Computed values

Within PBE, a (001) thin film of YAs (~12 Å thick) is found to have a work function of 3.94 eV.